{"compound": "bare bixbyite In2O3(111)", "system": "recoil ejection of O from the surface, kick 25° from the outward normal at a random open azimuth to the O atom, which has 3 O-In bonds to the surface and is outermost, 1.78 nm² cell at 0 K, one trajectory after a recoil of 7.03 eV", "method": "r²SCAN molecular dynamics", "E_kin,⊥ of the O atom at 7.05 fs [eV]": 4.61, "E_kin,⊥ of the O atom at 14.23 fs [eV]": 2.67, "E_kin,⊥ of the O atom at 25.15 fs [eV]": 1.40, "E_kin,⊥ of the O atom at 38.99 fs [eV]": 0.73, "E_kin,⊥ of the O atom at 58.45 fs [eV]": 0.43}